Computed values

NbOClBr₂ (C2)
functional: TASK
computed smallest direct gap: 2.730 eV